Relaxed structures from a DFT study of F at the coincidence interface of Ru(0001) with O-terminated α-quartz SiO2(0001)

They can include metastable forms and reference structures, such as a clean host or a free molecule. Learned potentials proposed many of the starting structures, and made any amorphous part.

A periodic cell (FO48Ru91Si20), relaxed in r2SCAN with the first 25 atoms held:
160
Lattice="9.4652 2.342 0 -6.7608 7.0261 0 0.3336 -0.0335 25.4261" pbc="T T T"
Si 2.09 1.326 21.896
Si 6.592 3.058 21.914
Si 3.557 6.033 21.892
Si -1.089 5.077 21.99
O 6.552 4.449 22.728
O 3.452 4.636 22.679
O 1.813 2.608 22.83
O -4.709 7.048 22.891
O 6.249 1.89 23.028
O -1.665 6.231 23.013
O 3.222 7.204 22.991
O -0.812 3.856 23.058
Ru -3.401 7.061 24.588
Ru -0.599 7.055 24.646
Ru 7.449 2.318 24.739
Ru -0.624 2.4 24.715
Ru 2.076 2.408 24.726
Ru 4.856 2.367 24.683
Ru -1.95 4.682 24.677
Ru 0.694 4.678 24.705
Ru 3.458 4.68 24.659
Ru 6.185 4.686 24.655
Ru 2.101 7.044 24.679
Ru -5.979 7.071 24.673
Ru 4.692 7.06 24.674
Ru 1.762 0.832 1.289
Ru -2.32 3.177 1.302
Ru 0.399 3.175 1.324
Ru 3.114 3.178 1.305
Ru 5.804 3.201 1.317
Ru 8.521 3.175 1.297
Ru -3.663 5.538 1.264
Ru -0.963 5.54 1.285
Ru 1.75 5.518 1.28
Ru 4.46 5.525 1.28
Ru -2.303 7.857 1.278
Ru 0.397 7.862 1.329
Ru 3.084 7.871 1.31
Ru -0.96 2.401 3.446
Ru 1.758 2.401 3.433
Ru 4.449 2.401 3.433
Ru 7.163 2.41 3.445
Ru -2.32 4.747 3.422
Ru 3.102 4.745 3.437
Ru 0.402 4.75 3.429
Ru 5.793 4.754 3.433
Ru -6.362 7.094 3.437
Ru -3.655 7.086 3.429
Ru -0.959 7.089 3.437
Ru 1.748 7.078 3.434
Ru 4.457 7.084 3.425
Ru 1.756 0.838 5.574
Ru -2.313 3.185 5.571
Ru 0.398 3.186 5.572
Ru 3.104 3.182 5.572
Ru 5.8 3.181 5.582
Ru 8.511 3.18 5.567
Ru -3.663 5.527 5.57
Ru -0.959 5.524 5.568
Ru 1.747 5.52 5.575
Ru 4.452 5.528 5.575
Ru -2.308 7.864 5.569
Ru 0.393 7.862 5.568
Ru 3.101 7.864 5.579
Ru -0.956 2.403 7.697
Ru 1.745 2.395 7.706
Ru 4.455 2.386 7.728
Ru 7.151 2.401 7.702
Ru -2.303 4.743 7.716
Ru 0.381 4.743 7.713
Ru 3.103 4.739 7.717
Ru 5.797 4.732 7.712
Ru -6.352 7.09 7.699
Ru -3.652 7.086 7.712
Ru -0.969 7.089 7.718
Ru 1.742 7.084 7.7
Ru 4.457 7.079 7.713
Ru -2.325 3.158 9.829
Ru 0.381 3.17 9.83
Ru 3.114 3.186 9.85
Ru 8.514 3.181 9.806
Ru 1.758 5.506 9.831
Ru 0.374 7.857 9.835
Ru 3.104 7.852 9.8
Ru 1.785 0.822 9.858
Ru 5.789 3.147 9.875
Ru -3.659 5.524 9.865
Ru 4.429 5.504 9.851
Ru -0.97 5.552 9.885
Ru -2.321 7.847 9.897
Ru -6.402 7.043 11.812
Ru 1.706 7.094 11.827
Ru -0.94 2.375 11.859
Ru 1.73 2.405 11.854
Ru 7.238 2.412 11.87
Ru 4.421 2.493 11.946
Ru -2.398 4.588 11.901
Ru 0.461 4.706 11.857
Ru 3.018 4.723 11.92
Ru 5.779 4.756 11.879
Ru 4.433 7.127 11.858
Ru -0.822 7.148 12.021
Ru -3.746 6.979 12.052
F -1.085 5.107 13.369
O -2.241 7.938 13.404
O 8.961 2.165 13.601
O -3.176 3.525 13.574
O 1.602 4.623 13.605
O 0.569 7.028 13.644
O -4.542 5.715 13.72
O -0.819 2.382 13.819
O 3.865 3.276 13.784
Si -0.311 1.077 14.618
Si -3.745 4.618 14.646
Si 1.081 5.812 14.621
Si 4.472 2.068 14.655
O 1.223 1.344 15.075
O 5.945 2.49 15.143
O -2.583 5.353 15.492
O 2.3 6.446 15.457
O 0.057 5.201 15.705
O 4.843 6.129 15.708
O 3.64 1.521 15.916
O 8.375 3.005 15.974
Si 2.106 1.326 16.423
Si 6.896 2.594 16.449
Si -1.344 5.019 16.476
Si 3.452 6.047 16.502
O -1.481 3.52 17.063
O 3.221 4.556 17.066
O -4.822 6.958 17.203
O 0.085 8.177 17.153
O 1.689 2.508 17.447
O 6.453 3.736 17.506
O -1.387 6.053 17.716
O 3.446 7.045 17.761
Si -2.222 2.633 18.197
Si 2.361 3.776 18.191
Si -0.73 7.397 18.307
Si -5.493 6.086 18.387
O 4.828 1.261 18.889
O 1.228 4.721 18.859
O 6.12 5.847 18.955
O 2.666 9.125 19.028
O -1.128 2.123 19.274
O 3.312 3.316 19.399
O -4.352 5.836 19.515
O 0.328 7.087 19.484
Si 1.147 5.824 20.049
Si -0.425 0.915 20.084
Si 4.302 2.239 20.054
Si -3.567 4.568 20.146
O 2.613 6.208 20.582
O 0.962 1.378 20.746
O 5.531 3.039 20.708
O -2.12 4.938 20.768
O 3.541 1.374 21.181
O 8.047 2.748 21.257
O 0.363 5.319 21.363
O 5.048 6.3 21.354

A periodic cell (FO48Ru91Si20), relaxed in r2SCAN with the first 25 atoms held:
160
Lattice="9.4652 2.342 0 -6.7608 7.0261 0 0.3336 -0.0335 25.4261" pbc="T T T"
Si 2.09 1.326 21.896
Si 6.592 3.058 21.914
Si 3.557 6.033 21.892
Si -1.089 5.077 21.99
O 6.552 4.449 22.728
O 3.452 4.636 22.679
O 1.813 2.608 22.83
O -4.709 7.048 22.891
O 6.249 1.89 23.028
O -1.665 6.231 23.013
O 3.222 7.204 22.991
O -0.812 3.856 23.058
Ru -3.401 7.061 24.588
Ru -0.599 7.055 24.646
Ru 7.449 2.318 24.739
Ru -0.624 2.4 24.715
Ru 2.076 2.408 24.726
Ru 4.856 2.367 24.683
Ru -1.95 4.682 24.677
Ru 0.694 4.678 24.705
Ru 3.458 4.68 24.659
Ru 6.185 4.686 24.655
Ru 2.101 7.044 24.679
Ru -5.979 7.071 24.673
Ru 4.692 7.06 24.674
Ru 1.758 0.825 1.285
Ru -2.324 3.169 1.298
Ru 0.396 3.167 1.321
Ru 3.111 3.171 1.301
Ru 5.8 3.193 1.311
Ru 8.518 3.167 1.294
Ru -3.666 5.528 1.262
Ru -0.966 5.532 1.285
Ru 1.748 5.51 1.276
Ru 4.457 5.517 1.277
Ru -2.306 7.85 1.275
Ru 0.395 7.854 1.327
Ru 3.081 7.863 1.308
Ru -0.966 2.381 3.437
Ru 1.751 2.382 3.431
Ru 4.441 2.382 3.425
Ru 7.155 2.392 3.439
Ru -2.329 4.729 3.415
Ru 0.397 4.732 3.421
Ru 3.095 4.724 3.432
Ru 5.786 4.734 3.431
Ru -6.37 7.076 3.434
Ru -3.662 7.068 3.423
Ru -0.968 7.069 3.425
Ru 1.74 7.06 3.432
Ru 4.449 7.065 3.42
Ru 1.744 0.808 5.569
Ru 3.089 3.149 5.572
Ru 8.501 3.146 5.57
Ru -2.324 3.152 5.555
Ru 0.387 3.152 5.566
Ru 5.787 3.151 5.568
Ru -3.678 5.496 5.564
Ru -0.97 5.495 5.559
Ru 1.738 5.49 5.567
Ru 4.439 5.494 5.565
Ru -2.326 7.835 5.57
Ru 0.38 7.832 5.563
Ru 3.09 7.836 5.572
Ru -0.979 2.353 7.679
Ru 1.726 2.355 7.711
Ru 4.439 2.351 7.715
Ru 7.137 2.355 7.684
Ru -2.322 4.693 7.687
Ru 0.375 4.701 7.685
Ru 3.092 4.703 7.711
Ru 5.779 4.698 7.695
Ru -6.374 7.048 7.703
Ru -3.679 7.045 7.715
Ru -0.987 7.045 7.696
Ru 1.728 7.045 7.692
Ru 4.427 7.026 7.691
Ru -2.346 3.113 9.812
Ru 0.352 3.122 9.803
Ru 3.071 3.128 9.848
Ru 5.786 3.13 9.826
Ru 8.472 3.136 9.817
Ru -3.684 5.466 9.814
Ru -0.992 5.481 9.826
Ru 1.736 5.472 9.821
Ru 0.349 7.818 9.817
Ru 3.078 7.8 9.8
Ru 1.748 0.789 9.857
Ru 4.432 5.442 9.883
Ru -2.353 7.8 9.872
Ru -2.37 4.631 11.833
Ru 0.393 4.658 11.81
Ru -6.471 6.982 11.818
Ru 1.658 7.023 11.83
Ru 4.403 7.073 11.843
Ru -0.955 2.337 11.86
Ru 7.186 2.348 11.873
Ru 1.63 2.383 11.93
Ru 4.5 2.439 11.895
Ru 2.983 4.696 11.917
Ru -0.947 6.989 11.886
Ru -3.7 6.816 12.008
Ru 5.731 4.673 12.08
O 3.071 1.499 12.947
O -3.028 3.664 13.546
O 0.46 6.56 13.507
O 4.56 3.532 13.64
O 1.702 4.302 13.623
O 2.015 9.124 13.601
O -4.558 5.744 13.701
O -0.853 2.332 13.824
F -1.306 8.221 14.397
Si -0.394 1.008 14.623
Si -3.72 4.684 14.621
Si 1.11 5.51 14.574
Si 4.724 2.52 14.908
O 1.145 1.234 15.068
O 2.242 6.299 15.401
O -2.547 5.384 15.481
O 0.032 4.938 15.617
O 4.82 6.186 15.63
O 3.503 1.969 15.774
O 5.758 3.289 15.842
O 8.344 3.001 16.018
Si 2.068 1.512 16.352
Si -1.333 4.959 16.466
Si 3.445 6.146 16.465
Si 6.954 2.74 16.759
O -1.551 3.488 17.103
O 0 8.203 17.084
O 3.3 4.727 17.214
O 1.58 2.724 17.315
O -4.649 7.209 17.274
O 3.421 7.327 17.553
O -1.284 6.015 17.684
O 6.849 3.6 18.107
Si 2.352 3.847 18.187
Si -5.478 6.286 18.32
Si -0.714 7.394 18.286
Si -2.102 2.751 18.431
O 4.832 1.216 18.902
O 9.42 2.343 18.898
O 1.22 4.761 18.884
O 6.119 5.934 18.996
O 3.264 3.227 19.353
O -0.951 2.484 19.54
O -4.442 5.887 19.511
O 0.375 7.142 19.451
Si -0.416 1.046 20.086
Si 4.293 2.211 20.052
Si 1.148 5.868 20.057
Si -3.607 4.665 20.172
O 2.627 6.222 20.574
O 5.488 3.038 20.737
O 0.996 1.342 20.753
O -2.149 5.034 20.777
O 3.545 1.353 21.192
O 8.024 2.785 21.186
O 0.354 5.365 21.363
O 5.047 6.35 21.379

A periodic cell (FO48Ru90Si20), relaxed in r2SCAN with the first 25 atoms held:
159
Lattice="9.4652 2.342 0 -6.7608 7.0261 0 0.3336 -0.0335 25.4261" pbc="T T T"
Si 2.09 1.326 21.896
Si 6.592 3.058 21.914
Si 3.557 6.033 21.892
Si -1.089 5.077 21.99
O 6.552 4.449 22.728
O 3.452 4.636 22.679
O 1.813 2.608 22.83
O -4.709 7.048 22.891
O 6.249 1.89 23.028
O -1.665 6.231 23.013
O 3.222 7.204 22.991
O -0.812 3.856 23.058
Ru -3.401 7.061 24.588
Ru -0.599 7.055 24.646
Ru 7.449 2.318 24.739
Ru -0.624 2.4 24.715
Ru 2.076 2.408 24.726
Ru 4.856 2.367 24.683
Ru -1.95 4.682 24.677
Ru 0.694 4.678 24.705
Ru 3.458 4.68 24.659
Ru 6.185 4.686 24.655
Ru 2.101 7.044 24.679
Ru -5.979 7.071 24.673
Ru 4.692 7.06 24.674
Ru 1.778 0.829 1.29
Ru -2.305 3.176 1.305
Ru 0.414 3.175 1.328
Ru 3.127 3.178 1.308
Ru 5.822 3.2 1.321
Ru 8.537 3.174 1.297
Ru -3.649 5.535 1.264
Ru -0.946 5.538 1.288
Ru 1.765 5.518 1.281
Ru 4.474 5.524 1.28
Ru -2.286 7.858 1.281
Ru 0.412 7.863 1.333
Ru 3.101 7.87 1.307
Ru 1.792 2.396 3.436
Ru 4.482 2.398 3.433
Ru 7.202 2.41 3.449
Ru -2.287 4.745 3.42
Ru 0.44 4.749 3.434
Ru 3.136 4.747 3.441
Ru 5.83 4.756 3.437
Ru -6.324 7.09 3.447
Ru -3.621 7.081 3.428
Ru -0.921 7.082 3.441
Ru 1.785 7.076 3.435
Ru 4.492 7.085 3.445
Ru -0.924 2.399 3.452
Ru 1.809 0.827 5.598
Ru -2.253 3.184 5.595
Ru 0.453 3.183 5.589
Ru 3.158 3.181 5.571
Ru 5.861 3.18 5.58
Ru 8.574 3.176 5.568
Ru -3.609 5.518 5.59
Ru -0.899 5.52 5.578
Ru 1.807 5.524 5.598
Ru 4.509 5.531 5.578
Ru -2.254 7.857 5.569
Ru 0.452 7.862 5.58
Ru 3.161 7.859 5.593
Ru -0.871 2.386 7.717
Ru 1.816 2.389 7.696
Ru 4.54 2.391 7.694
Ru 7.244 2.404 7.693
Ru -2.23 4.742 7.723
Ru 0.463 4.737 7.728
Ru 5.874 4.739 7.708
Ru 3.182 4.752 7.716
Ru -6.275 7.074 7.745
Ru -3.588 7.07 7.724
Ru -0.884 7.076 7.714
Ru 1.818 7.089 7.726
Ru 4.53 7.075 7.765
Ru 0.485 3.143 9.833
Ru -2.205 3.153 9.842
Ru 3.189 3.163 9.782
Ru 5.917 3.153 9.822
Ru 1.856 5.515 9.848
Ru -2.211 7.835 9.834
Ru 1.865 0.797 9.9
Ru 8.619 3.158 9.859
Ru -3.592 5.504 9.907
Ru 4.555 5.516 9.875
Ru -0.858 5.552 9.863
Ru 3.227 7.846 9.884
Ru 0.447 7.871 9.866
Ru 4.511 2.417 11.783
Ru 0.491 4.659 11.845
Ru -0.836 2.368 11.891
Ru 1.907 2.45 11.862
Ru 7.308 2.421 11.898
Ru 3.216 4.629 11.893
Ru -2.184 4.65 11.879
Ru 5.945 4.756 11.896
Ru 1.72 7.094 11.888
Ru -6.138 6.935 12.034
Ru -3.597 7.034 12.037
Ru -0.797 7.049 12.076
F 3.32 6.357 12.988
O -3.373 3.87 13.363
O 8.741 2.22 13.553
O 3.495 2.794 13.572
O -4.704 6.13 13.552
O -2.178 7.486 13.603
O 1.299 4.483 13.689
O 0.488 6.963 13.656
O -1.069 2.417 13.853
Si -4.132 4.854 14.435
Si -0.552 1.111 14.635
Si 4.296 1.781 14.57
Si 0.776 5.676 14.648
O 0.963 1.348 15.138
O 5.634 2.534 15.095
O 4.347 6.28 15.328
O -0.519 5.139 15.406
O -3.057 5.369 15.539
O 1.798 6.224 15.757
O 3.452 1.362 15.869
O 8.094 2.954 15.926
Si 1.935 1.282 16.421
Si 6.613 2.541 16.393
Si -1.752 4.968 16.404
Si 3.231 6 16.445
O -1.803 3.451 16.973
O 3.269 4.488 17.022
O -0.184 8.084 17.009
O -5.014 6.93 17.208
O 1.647 2.496 17.445
O 6.258 3.626 17.542
O -1.559 5.942 17.684
O 3.403 6.961 17.722
Si 2.396 3.732 18.164
Si 7.119 4.853 18.179
Si -0.846 7.278 18.241
Si 3.912 8.329 18.392
O 1.276 4.679 18.848
O 4.774 1.146 18.927
O -1.13 1.997 19.126
O 6.083 5.697 19.068
O 2.638 8.981 19.131
O 0.311 7.003 19.334
O 3.348 3.268 19.366
O -4.338 5.745 19.439
Si 1.151 5.803 20.008
Si -0.422 0.876 20.066
Si 4.312 2.191 20.053
Si -3.564 4.519 20.158
O 2.608 6.204 20.577
O 0.967 1.372 20.721
O 5.551 2.991 20.691
O -2.118 4.919 20.764
O 3.547 1.371 21.208
O 8.057 2.787 21.273
O 0.348 5.345 21.333
O 5.05 6.332 21.4

A slab (FO48Ru91Si20), relaxed in r2SCAN with the first 25 atoms held:
160
Lattice="9.4652 2.342 0 -6.7608 7.0261 0 0 0 37.14" pbc="T T F"
Si 2.09 1.326 15.209
Si 6.592 3.058 15.228
Si 3.557 6.033 15.206
Si -1.089 5.077 15.303
O 6.552 4.449 16.041
O 3.452 4.636 15.992
O 1.813 2.608 16.143
O -4.709 7.048 16.205
O 6.249 1.89 16.342
O -1.665 6.231 16.326
O 3.222 7.204 16.305
O -0.812 3.856 16.372
Ru -3.401 7.061 17.901
Ru -0.624 2.4 18.028
Ru 2.076 2.408 18.04
Ru 4.856 2.367 17.996
Ru -1.95 4.682 17.99
Ru 0.694 4.678 18.018
Ru 3.458 4.68 17.973
Ru 6.185 4.686 17.969
Ru 2.101 7.044 17.993
Ru -5.979 7.071 17.987
Ru -0.599 7.055 17.959
Ru 4.692 7.06 17.988
Ru 7.449 2.318 18.052
O -1.027 1.631 6.494
O 3.566 2.67 6.601
O -4.172 4.884 6.567
O 0.58 6.06 6.555
O -0.003 7.233 7.496
O -1.49 2.722 7.588
O 3.1 3.805 7.646
O -4.782 6.004 7.557
Si -0.611 1.43 8.044
Si 4.045 2.578 8.145
Si -3.843 4.814 8.148
Si 0.9 6.046 8.14
O 0.889 1.578 8.554
O 5.557 2.837 8.573
O -2.419 5.2 8.749
O 2.343 6.386 8.73
O 8.149 2.683 8.995
O 4.933 6.063 9.12
O 3.422 1.506 9.177
O 0.187 5.01 9.152
Si 6.694 2.54 9.673
Si 1.921 1.338 9.764
Si -1.274 4.868 9.829
Si 3.468 5.971 9.803
O -0.184 8.072 10.272
O -1.435 3.366 10.399
O 3.21 4.479 10.376
O -4.974 6.908 10.441
O 1.649 2.445 10.915
O 6.555 3.591 10.898
O -1.412 5.907 11.067
O 3.398 6.968 11.07
Si 2.361 3.743 11.548
Si -2.2 2.537 11.561
Si -0.808 7.319 11.562
Si -5.543 6.023 11.674
O 1.245 4.708 12.206
O -1.981 8.203 12.214
O 6.137 5.784 12.269
O 2.642 9.065 12.369
O -1.115 2.093 12.666
O 3.359 3.321 12.731
O -4.345 5.786 12.748
O 0.355 7.098 12.667
Si 1.145 5.861 13.339
Si -0.417 0.86 13.432
Si 4.316 2.204 13.368
Si -3.562 4.539 13.433
O 2.6 6.241 13.905
O 0.984 1.335 14.049
O 5.572 2.991 13.991
O -2.129 4.923 14.083
O 3.552 1.375 14.518
O 8.068 2.717 14.623
O 5.039 6.295 14.644
O 0.336 5.394 14.655
Ru -0.61 0.801 20.035
Ru 2.095 0.801 20.029
Ru -1.985 3.145 20.041
Ru 3.448 3.147 20.046
Ru -3.328 5.505 20.004
Ru -0.628 5.506 20.025
Ru 2.084 5.486 20.018
Ru 4.795 5.493 20.019
Ru -1.967 7.825 20.02
Ru 3.419 7.838 20.048
Ru 0.734 3.143 20.063
Ru 6.14 3.169 20.056
Ru 0.732 7.831 20.068
Ru -0.624 2.371 22.187
Ru 2.092 2.37 22.173
Ru 4.784 2.37 22.171
Ru 7.498 2.381 22.185
Ru -1.984 4.718 22.16
Ru 0.739 4.719 22.169
Ru 3.438 4.716 22.175
Ru 6.13 4.724 22.176
Ru 2.083 7.047 22.173
Ru -6.029 7.064 22.178
Ru -3.32 7.057 22.165
Ru -0.624 7.057 22.172
Ru 4.791 7.054 22.169
Ru -0.618 0.81 24.319
Ru 2.086 0.809 24.324
Ru -1.971 3.155 24.318
Ru 0.732 3.155 24.321
Ru 3.437 3.156 24.319
Ru 6.14 3.153 24.326
Ru -3.326 5.497 24.315
Ru -0.622 5.495 24.312
Ru 2.085 5.496 24.321
Ru 4.787 5.498 24.318
Ru -1.973 7.837 24.319
Ru 0.733 7.839 24.318
Ru 3.435 7.837 24.322
Ru -1.972 4.717 26.447
Ru 0.733 4.718 26.448
Ru 6.141 4.714 26.447
Ru -3.326 7.058 26.448
Ru -0.62 2.374 26.456
Ru 2.083 2.374 26.452
Ru 4.79 2.373 26.451
Ru 7.49 2.374 26.462
Ru 3.437 4.718 26.455
Ru -6.025 7.06 26.46
Ru -0.62 7.059 26.45
Ru 2.085 7.055 26.456
Ru 4.787 7.058 26.452
Ru -0.621 0.82 28.582
Ru 2.086 0.816 28.603
Ru -1.972 3.153 28.586
Ru 0.733 3.158 28.593
Ru 3.437 3.154 28.594
Ru 6.138 3.154 28.604
Ru -3.326 5.498 28.588
Ru -0.619 5.498 28.587
Ru 2.087 5.495 28.603
Ru 4.792 5.495 28.592
Ru -1.974 7.837 28.594
Ru 0.726 7.833 28.582
Ru 3.444 7.836 28.584
Ru -0.621 2.414 30.631
Ru 2.094 2.385 30.639
Ru 4.776 2.38 30.637
Ru 7.505 2.359 30.639
Ru -1.971 4.719 30.637
Ru 0.727 4.707 30.636
Ru 3.44 4.705 30.639
Ru 6.137 4.724 30.636
Ru -0.656 7.041 30.631
Ru 4.821 7.038 30.632
Ru -6.048 7.058 30.639
Ru -3.314 7.057 30.636
Ru 2.094 7.079 30.639
F 2.089 8.61 32.282

A slab (FO48Ru91Si20), relaxed in r2SCAN with the first 25 atoms held:
160
Lattice="9.4652 2.342 0 -6.7608 7.0261 0 0 0 37.14" pbc="T T F"
Si 2.09 1.326 15.209
Si 6.592 3.058 15.228
Si 3.557 6.033 15.206
Si -1.089 5.077 15.303
O 6.552 4.449 16.041
O 3.452 4.636 15.992
O 1.813 2.608 16.143
O -4.709 7.048 16.205
O 6.249 1.89 16.342
O -1.665 6.231 16.326
O 3.222 7.204 16.305
O -0.812 3.856 16.372
Ru -3.401 7.061 17.901
Ru -0.624 2.4 18.028
Ru 2.076 2.408 18.04
Ru 4.856 2.367 17.996
Ru -1.95 4.682 17.99
Ru 0.694 4.678 18.018
Ru 3.458 4.68 17.973
Ru 6.185 4.686 17.969
Ru 2.101 7.044 17.993
Ru -5.979 7.071 17.987
Ru -0.599 7.055 17.959
Ru 4.692 7.06 17.988
Ru 7.449 2.318 18.052
O -1.024 1.634 6.496
O 3.567 2.667 6.603
O -4.176 4.889 6.571
O 0.576 6.058 6.559
O -0.004 7.233 7.498
O -1.49 2.723 7.592
O 3.104 3.803 7.647
O -4.785 6.007 7.563
Si -0.61 1.431 8.047
Si 4.047 2.575 8.146
Si 0.899 6.047 8.144
Si -3.845 4.817 8.151
O 0.889 1.584 8.559
O 5.559 2.831 8.573
O -2.419 5.203 8.749
O 2.344 6.384 8.73
O 8.152 2.681 8.994
O 4.934 6.064 9.122
O 3.422 1.505 9.18
O 0.186 5.013 9.158
Si 6.697 2.538 9.673
Si 1.922 1.339 9.768
Si -1.276 4.872 9.832
Si 3.468 5.97 9.804
O -0.178 8.07 10.276
O -1.438 3.371 10.403
O 3.211 4.478 10.377
O -4.976 6.908 10.442
O 1.652 2.444 10.921
O 6.556 3.591 10.896
O -1.418 5.911 11.07
O 3.397 6.967 11.071
Si -2.2 2.536 11.562
Si 2.36 3.746 11.551
Si -0.81 7.322 11.564
Si -5.543 6.021 11.675
O 4.778 1.186 12.209
O 1.244 4.713 12.204
O 6.135 5.778 12.274
O 2.643 9.061 12.373
O -1.112 2.091 12.664
O 3.356 3.327 12.738
O -4.342 5.784 12.747
O 0.348 7.099 12.675
Si 1.143 5.863 13.341
Si -0.416 0.858 13.433
Si 4.315 2.208 13.369
Si -3.561 4.537 13.434
O 2.6 6.242 13.905
O 0.983 1.335 14.05
O 5.571 2.993 13.992
O -2.128 4.923 14.083
O 3.551 1.375 14.517
O 8.067 2.717 14.623
O 5.04 6.298 14.647
O 0.338 5.391 14.657
Ru -0.61 0.801 20.036
Ru 2.095 0.801 20.028
Ru -1.986 3.145 20.041
Ru 3.448 3.147 20.046
Ru -3.328 5.505 20.005
Ru -0.627 5.506 20.025
Ru 2.084 5.487 20.017
Ru 4.795 5.493 20.018
Ru -1.967 7.826 20.02
Ru 3.42 7.839 20.048
Ru 0.735 3.144 20.063
Ru 6.141 3.17 20.056
Ru 0.733 7.831 20.069
Ru -0.623 2.371 22.185
Ru 2.093 2.371 22.173
Ru 4.785 2.371 22.17
Ru 7.5 2.381 22.186
Ru -1.983 4.718 22.159
Ru 0.739 4.719 22.17
Ru 3.44 4.716 22.175
Ru 6.131 4.726 22.178
Ru 2.084 7.048 22.173
Ru -6.027 7.065 22.18
Ru -3.319 7.057 22.164
Ru -0.622 7.058 22.17
Ru 4.791 7.055 22.167
Ru -0.616 0.813 24.318
Ru 2.089 0.811 24.322
Ru -1.969 3.156 24.318
Ru 0.733 3.156 24.321
Ru 3.439 3.157 24.319
Ru 6.141 3.154 24.323
Ru -3.325 5.499 24.317
Ru -0.621 5.496 24.312
Ru 2.088 5.497 24.319
Ru 4.787 5.501 24.317
Ru -1.971 7.838 24.32
Ru 0.733 7.839 24.32
Ru 3.439 7.836 24.322
Ru 2.09 2.378 26.45
Ru -1.972 4.719 26.446
Ru -0.617 7.058 26.448
Ru -0.619 2.376 26.452
Ru 4.792 2.377 26.451
Ru 7.496 2.371 26.453
Ru 0.732 4.719 26.45
Ru 3.439 4.714 26.461
Ru 6.142 4.718 26.45
Ru -6.024 7.059 26.455
Ru -3.322 7.058 26.45
Ru 2.085 7.062 26.455
Ru 4.793 7.061 26.457
Ru -0.616 0.811 28.585
Ru 2.088 0.818 28.592
Ru -1.972 3.158 28.586
Ru 0.737 3.158 28.587
Ru 3.442 3.155 28.603
Ru 6.146 3.156 28.593
Ru -3.32 5.5 28.604
Ru -0.621 5.496 28.592
Ru 2.081 5.493 28.581
Ru 4.799 5.496 28.581
Ru -1.968 7.84 28.595
Ru 0.733 7.838 28.603
Ru 3.438 7.848 28.583
Ru -0.619 2.377 30.637
Ru 2.082 2.371 30.636
Ru 4.794 2.365 30.637
Ru 7.493 2.385 30.636
Ru -1.96 4.719 30.636
Ru 0.701 4.696 30.631
Ru 3.445 4.735 30.641
Ru 6.177 4.697 30.631
Ru 2.101 7.047 30.637
Ru -6.027 7.1 30.631
Ru -3.311 7.068 30.637
Ru -0.631 7.065 30.637
Ru 4.773 7.059 30.639
F 3.44 6.278 32.281
